Computed values

| formula | symmetry | system | method | remark | result |
|---|---|---|---|---|---|
| Ru2Ni2Cu3 | R3m | (11-20) surface, 3.9 Å film | HISS | doubtful | work function Φ 4.2 eV |
| Y4AuCu2Zn | R-3m | - | MS-PBEl | - | electronic density of states near the Fermi level (within about 0.2 eV) 0.624 states/eV per atom |
| europium iron phosphide (EuFe₂P₂) | #139 | (101)-oriented surface, 10.6 Å thin film | r²SCAN | - | work function Φ 4.5 eV |
| intermetallic Co₂FeAl | #225 | Au-for-Al substitution, 1 out of 8 | MS-B86bl | - | electronic density of states near the Fermi level (within about 0.4 eV) 0.357 states/eV per atom; spin polarisation near the Fermi level 3.46 %; total spin magnetic moment of the cell 42.98 Bohr magnetons; highest spin magnetic moment among all atomic sites 2.871 Bohr magnetons |